[HSE06] SnAlS2 (space group I4/mcm, tetragonal), (100)-oriented surface, 15.6 Å slab: calculated band gap = 0.00 eV